Computed values

amorphous SiO2 with 4.1 OH per nm², reaction O-H* + SiI4 → O-SiI3* + HI (first ligand exchange), 1.45 nm² cell | r2SCAN+rVV10 (remark: one patch of a glass that a learned potential made) | computed gap of the thin slab with its surface states (before the step) 6.20 eV | computed gap of the thin slab with its surface states (at the transition state) 2.25 eV | computed gap of the thin slab with its surface states (after the step, with any gaseous product gone) 4.06 eV